| compound | case | method | remark | ZPE correction to the energy of the reactant complex (relative to the isolated molecule and pristine glass) [eV] | ZPE correction to the barrier measured from the separated reactants (free gas and empty glass) [eV] | ZPE correction to the reaction energy (relative to the free gas and the empty glass, by-product removed to the gas phase) [eV] |
|---|---|---|---|---|---|---|
| a-SiCN:H with 39 at.% H (modeled as Si₃₆N₂₂C₂₈H₅₄) | reaction Si-H + HCl → Si-Cl + H2 of one molecule with one Si-H bond, at one 1.5 Å bond picked as typical, with the attacked Si bonded to 1 H, 1 N and 2 C, and the leaving H to 1 Si | r²SCAN+rVV10 | the glass is a bond-switching model | 0.04 | 0.00 | -0.10 |